Simulation summary

formula	symmetry	system	method	remark	result
BiBr₄I₂In	P1	isolated sheet, 2-layer slab	DFT-LDA	-	IP 6.52 eV
alpha-cristobalite-like CO2	P41212	(001) surface, 7.1 Å film	DFT (r2SCAN)	-	electron affinity 3.31 eV
Li₂ZnGeO₄ (lithium zinc germanate)	C2/m	(0 1 0) facet, t_film = 5.8 Å	PBE+D3	-	electron affinity 3.41 eV
PbSSeZn	P3m1	lead-site indium (InPb) (4-fold site), 1 of 8 replaced	PBE+D3(BJ)	-	calculated largest Eg near the Fermi energy 0.445 eV; calculated highest occupied to lowest unoccupied eigenvalue gap 0.000 eV
HScTe₃Zn₂	P6̄m2	(112̄0) facet, t_film = 7.8 Å	DFT (PBEsol)	-	IP 5.24 eV
B₂MnV	Amm2	-	MACE-MPA-0 (machine-learned potential)	-	ΔEf -0.66 eV/atom
Pd₃PtSe₈	R3̄	-	DFT (r2SCAN)	doubtful: it includes the strain energy of another functional's geometry	mixing enthalpy with respect to Pa3̄ PdSe₂ and Pa3̄ PtSe₂ 8.266 meV per atom
IrSi₂Ta	Pmn2₁	(1 0 0) facet, t_film = 8.3 Å	DFT-LDA	-	calculated bandgap 0.00 eV